First-principles data

crystal & space group & case & functional & result \\
\hline
CaPtP(001) surface & Pmc21 & a half layer of Ca termination above Pt & DFT-r2SCAN & electron work function 3.58 eV \\
Ti3AlN(130) surface & Cmcm & Al termination above 3 Ti & DFT-r2SCAN & tensile surface stress τ averaged over in-plane directions 1.7 N/m \\
Mg2SnGeN4(010) surface & Pmn21 & Mg2N2 termination above SnGeN & DFT-r2SCAN & surface energy γ 1.36 J/m² \\
baddeleyite-type TiO2 & P21/c & O self-interstitial (O_i) & r2SCAN with HSE06 band edges & number of unpaired electrons in the +2 charge state 0.00; number of unpaired electrons in the +1 charge state 1; number of unpaired electrons in the 0 charge state 0.00; number of unpaired electrons in the -2 charge state 0.00 \\